Compound, Space group, Theory, Remark, Energy of mixing from CaGa4O7 and CaAl4O7 in the C2/c structure [meV/atom]
Al2 Ca1 Ga2 O7, P-1, B1WC, doubtful: it includes the strain energy of another functional's geometry, 2.706